First-principles data

an interstitial O2 molecule in amorphous In-Ga-Zn oxide (In:Ga:Zn = 10:1:1)
functional: HISS
remark: a learned potential made the glass; not checked against measurements, and a related check on crystals missed
SD of ε(0/-2) over sites next to voids: 0.22 eV
SD of ε(0/-1) over sites next to voids: 0.22 eV
SD of ε(-1/-2) over sites next to voids: 0.33 eV

interstitial O2 molecule in a-InZnO with In:Zn = 1:5
functional: HSE06 hybrid DFT
remark: a learned potential made the glass; not checked against measurements, and a related check on crystals missed; the sites that gave a value needn't be typical
SD of ε(0/-2) over sites next to voids: 0.31 eV
SD of ε(0/-1) over sites next to voids: 0.35 eV

an interstitial O2 molecule in amorphous In-Zn oxide (In:Zn = 2:1)
functional: HSE06 (relaxed in HSE06)
remark: a learned potential made the glass; not checked against measurements, and a related check on crystals missed
SD of ε(0/-2) over sites next to voids: 0.22 eV
SD of ε(0/-1) over sites next to voids: 0.29 eV
SD of ε(-1/-2) over sites next to voids: 0.35 eV

an interstitial O2 molecule in amorphous In-Ga-Zn oxide (In:Ga:Zn = 1:3:6)
functional: HISS
remark: a learned potential made the glass; not checked against measurements, and a related check on crystals missed
SD of ε(0/-2) over sites next to voids: 0.33 eV
SD of ε(0/-1) over sites next to voids: 0.38 eV
SD of ε(-1/-2) over sites next to voids: 0.41 eV

interstitial O2 molecule in a-InGaO with In:Ga = 1:1
functional: HISS
remark: a learned potential made the glass; not checked against measurements, and a related check on crystals missed
SD of ε(0/-2) over sites next to voids: 0.31 eV
SD of ε(0/-1) over sites next to voids: 0.32 eV
SD of ε(-1/-2) over sites next to voids: 0.49 eV

an interstitial O2 molecule in amorphous In-Ga-Zn oxide (In:Ga:Zn = 1:1:4)
functional: HISS
remark: a learned potential made the glass; not checked against measurements, and a related check on crystals missed
SD of ε(0/-2) over sites next to voids: 0.15 eV
SD of ε(0/-1) over sites next to voids: 0.21 eV
SD of ε(-1/-2) over sites next to voids: 0.30 eV